First-principles data

hybrid DFT (HSE06) run on monoclinic La2MgNbO6 in P21/c finished: calculated smallest direct band-gap energy E_g,dir = 1.68 eV, calculated band gap including spin-orbit coupling = 1.68 eV